DFT results

Task: estimate the r2SCAN+rVV10 result for an isolated Mo adatom on Cu(100) with 25% Mg in the top layer (remark: the adatom is metastable, as it's lower once it enters or rearranges the surface; the added element's arrangement is assumed).
Answer: energy change on exchange with a surface atom -0.810 eV